Computed values

[r²SCAN] Au4Cu3Ga [Pmma]: reflectivity for light of wavelength 450 nm = 52 %, reflectivity for light of wavelength 550 nm = 63 %, reflectivity for light of wavelength 633 nm = 77 %, reflectivity for light of wavelength 650 nm = 80 %
[r²SCAN] TiCuGeSi [P4/nmm]: reflectivity for light of wavelength 450 nm = 48 %, reflectivity for light of wavelength 550 nm = 53 %, reflectivity for light of wavelength 633 nm = 55 %, reflectivity for light of wavelength 650 nm = 56 %
[r²SCAN] Al2Gd3Ni6 [Im-3m]: reflectivity for light of wavelength 450 nm = 51 %, reflectivity for light of wavelength 550 nm = 62 %, reflectivity for light of wavelength 633 nm = 64 %, reflectivity for light of wavelength 650 nm = 65 %
[r²SCAN] GaInSnZn [F-43m]: reflectivity for light of wavelength 450 nm = 93 %, reflectivity for light of wavelength 550 nm = 92 %, reflectivity for light of wavelength 633 nm = 93 %, reflectivity for light of wavelength 650 nm = 93 %
[r²SCAN] Pd5Pt2Zn4 [C2/m]: reflectivity for light of wavelength 450 nm = 54 %, reflectivity for light of wavelength 550 nm = 59 %, reflectivity for light of wavelength 633 nm = 62 %, reflectivity for light of wavelength 650 nm = 62 %
[r²SCAN] CuGa4Sr [Cmcm]: reflectivity for light of wavelength 450 nm = 69 %, reflectivity for light of wavelength 550 nm = 73 %, reflectivity for light of wavelength 633 nm = 74 %, reflectivity for light of wavelength 650 nm = 74 %
[r²SCAN] MoPt3 [P4/mmm]: reflectivity for light of wavelength 450 nm = 67 %, reflectivity for light of wavelength 550 nm = 67 %, reflectivity for light of wavelength 633 nm = 71 %, reflectivity for light of wavelength 650 nm = 72 %
[r²SCAN] Al4CoLaSi2 [P4/mmm]: reflectivity for light of wavelength 450 nm = 54 %, reflectivity for light of wavelength 550 nm = 53 %, reflectivity for light of wavelength 633 nm = 55 %, reflectivity for light of wavelength 650 nm = 55 %
[r²SCAN] AgAl4Sr3 [Pmmn]: reflectivity for light of wavelength 450 nm = 49 %, reflectivity for light of wavelength 550 nm = 53 %, reflectivity for light of wavelength 633 nm = 56 %, reflectivity for light of wavelength 650 nm = 55 %
[r²SCAN] Au3Nb [P4/mmm]: reflectivity for light of wavelength 450 nm = 41 %, reflectivity for light of wavelength 550 nm = 61 %, reflectivity for light of wavelength 633 nm = 62 %, reflectivity for light of wavelength 650 nm = 63 %
[r²SCAN] CaGa2Pd5 [Immm]: reflectivity for light of wavelength 450 nm = 59 %, reflectivity for light of wavelength 550 nm = 59 %, reflectivity for light of wavelength 633 nm = 59 %, reflectivity for light of wavelength 650 nm = 59 %
[r²SCAN] CoRh2Ru [P4/mmm]: reflectivity for light of wavelength 450 nm = 74 %, reflectivity for light of wavelength 550 nm = 75 %, reflectivity for light of wavelength 633 nm = 77 %, reflectivity for light of wavelength 650 nm = 77 %